Computed values

NH2NH* → NH2N* + H* on the N-terminated ε-TaN(10-11) surface
functional: rev-vdW-DF2
N-H distance in the transition state (breaking bond): 1.39 Å
magnitude of the transition state's imaginary frequency (rigid slab): 1377 cm-1
net Bader charge on the adsorbate in the transition state: -0.86 e
zero-point correction to the forward barrier: -0.17 eV

reaction Mo(N(CH3)2)(NH)* → Mo(N(CH3)2)N* + H* on Mo/N-terminated β-Mo2N(001)
functional: rev-vdW-DF2
N-H distance in the transition state (breaking bond): 1.50 Å
magnitude of the transition state's imaginary frequency (rigid slab): 1325 cm-1
net Bader charge on the adsorbate in the transition state: -0.75 e
zero-point correction to the forward barrier: -0.16 eV